formula	space group	case	method	remark	result	lab value
cubic CaTiO3	Pm-3m	-	rigid-ion Morse (force field)	without LO-TO splitting	highest zone-center phonon frequency 752 cm-1	-
tetragonal IrNa4O4	I4/m	-	revPBE	-	largest spin moment on one atom 1.190 μB	-
cubic LAO	-	+2% isotropic strain within the (001) plane	GW (G0W0@PBE)	-	calculated smallest direct gap 4.622 eV	unstrained LaAlO3 (perovskite, R-3c): band gap 5.6 eV
Bi2MnTe4	-	freestanding sheet	HSE06	-	ionization energy 5.31 eV	-
hexagonal CP2Sr2Y2	P-6m2	ε_[1-100] = -1.5%, uniaxial	PBEsol	-	density of states within about 0.2 eV of the Fermi level 0.211 states/eV per atom; energy relative to the unstrained cell 0.967 meV/atom; uniaxial stress, positive in tension -0.710 GPa	-
tetragonal Ag2CaHfSn4	P4/mmm	ε_[110] = -1.5%, uniaxial	PBE	-	calculated band gap 0.00 eV	-
Ti3CN2	Immm	-	PET-OMat-S (machine-learned potential)	-	lowest optical phonon at the zone centre (negative if imaginary) 236.2 cm⁻¹	-
GaSBr	-	sheet, +1% biaxial strain in its plane	PBEsol	-	ionization energy 6.41 eV	-